First-principles data

According to r2SCAN, AgCo2Te4 in Fd-3m has a mean Bader basin volume (Ag) of 24.1 Å³, a mean Bader basin volume (Co) of 12.4 Å³ and a mean Bader basin volume (Te) of 28.9 Å³.
At the r²SCAN+rVV10 level, MgZnTe2 in Pmn21 shows a hydrostatic bulk modulus of 44.4 GPa.
At the r2SCAN level, Ag2AuZn in P4/mmm shows a unscreened plasma energy of free electrons of 8.51 eV, a plasmonic quality −ε1/ε2 at 633 nm of 2.5, a sunlight absorbed by an opaque piece of 17 %, a daylight through a 10 nm film of 40 %, a width of hyperbolic range of 0.00 eV and a mean interband ε2 from 800 to 2500 nm of 20.
At the r2SCAN level, Pd5CuZn6 in Cmmm shows a resistivity times mean free path along worst axis of 14.7 ×10⁻¹⁶ Ω m².